{"formula": "Ir growth on Ir(211) by thermal ALD with successive exposures to (1,5-cyclooctadiene)(cyclopentadienyl)iridium, O3 and H2", "case": "doses: 10 Pa for 2 s then 100 Pa for 10 s then 100 Pa for 10 s, with 5 s purges, cod: 1,5-cyclooctadiene", "xc": "a mean-field microkinetic model on optB88-vdW//rev-vdW-DF2 (worse than guessing on published processes)", "remark": "this model missed its lab check; every site acts as a step edge in the model; the precursor already loosens a ligand as it lands; the model has no sink for the precursor's carbon, so any that stays limits growth; no growth of Ir, with solid C favoured; that may be false, as this functional puts deposition too far uphill", "net Ir loading per cycle at T = 100 °C [atoms/nm²]": 0.00}